Within DFT-r2SCAN, Ba on Hf's site next to a vacancy of O in monoclinic HfO2 [P21/c] (charge 0, on the O site with 3 Hf at 2.04 to 2.14 Å) (remark: such values missed their lab check, which had only other elements; the frozen core may make Hf's shifts 10 to 20% too large) is found to have a Hf 4f binding energy shift relative to defect-free bulk in the initial-state approximation (single atom 2.7 Å from the defect centre) of -0.06 eV and a Hf 4f binding energy shift relative to defect-free bulk in the initial-state approximation (single atom 2.9 Å from the defect centre) of 0.31 eV.
Within DFT-r2SCAN, a Si–B defect pair (Si_Hf–B_Si) in zircon-type hafnium orthosilicate (charge -1) (remark: such values missed their lab check, which had only other elements) is found to have a Hf 4f binding energy shift relative to defect-free bulk in the initial-state approximation (single atom 3.2 Å from the defect centre) of -0.22 eV and a Hf 4f binding energy shift relative to defect-free bulk in the initial-state approximation (single atom 4.0 Å from the defect centre) of -0.45 eV.